Calculated properties

## BiGaO3 in Pmc2_1, Va_O^{0} (site 3 of 3), vs. pure elements, 30 atoms/cell
DFT (LDA) results
remark: doubtful: it includes the strain energy of another functional's geometry
ΔE_f: 4.5 eV

## Mg2SeI2 in P-3m1, 2D slab, 1-layer
PBEsol+D3(BJ) results
E_vac − E_VBM: 6.3 eV

## YCuPb, (10-10) film, about 8 Å thick, with Ag for the outermost Cu
DFT-PBEsol results
DOS near E_F (about ±0.2 eV): 0.635 states/eV per atom

## AgIn2Sn2 in I4mm, (1 1 0) face, 11.5 Å thick
HISS results
calculated electronic band gap: 0.0 eV